formula & symmetry & case & expt. & functional & remark & result \\
\hline
AsSeCl & P63mc & - & - & HSE06+D3(BJ) & - & calculated minimum direct energy gap 1.758 eV; harmonic average of the effective mass of holes over crystal directions 0.803 mₑ \\
vanadium(III) oxide & R$\bar{3}$ & (11$\bar{2}$0) surface plane, 9.5 Å film & V2O3 (R-3c): work function 4.9 eV (photoemission spectroscopy) & r2SCAN & doubtful & workfunction 4.13 eV \\
Ti$_{6}$Ga$_{2}$C & Fm$\bar{3}$m & - & - & PET-OMat-S (machine-learned potential) & without LO-TO splitting & maximum zone-center phonon frequency (no LO-TO splitting) 610 cm-1 \\
Co2Ag5Al & P4mm & - & - & r2SCAN & - & near-Fermi-level density of states (DOS, window half-width ≈ 0.4 eV) 0.499 states/eV per atom; DOS spin polarization near E$_{F}$ -41.17 %; maximum site-projected spin moment 2.090 μB \\
B2 RhAl & Pm-3m & Ru substituting for Al, 12.5% Ru & - & WC & doubtful & net μ$_{spin}$ per cell 1.105 μB \\
La$_{7}$YCo$_{3}$ & P3 & neutral Y-on-La antisite defect (site 3 of 3), 33-atom cell, from the pure elements & - & BLYP & doubtful: it includes the strain energy of another functional's geometry & E$_{f}$ -0.10 eV \\
La$_{2}$Cu$_{2}$O$_{5}$ & Pbam & Cu-site Be, 1 in 8 & - & PET-MAD-S 1.6 (machine-learned potential) & - & substitution energy E$_{sub}$ -3.23 eV \\
Fe5Ga & C2/m & (110) surface, 10.4 Å film & - & HISS & - & near-Fermi-level density of states (DOS, window half-width ≈ 0.2 eV) 0.267 states/eV per atom; DOS spin polarization near E$_{F}$ 2.24 %; maximum site-projected spin moment 3.157 μB \\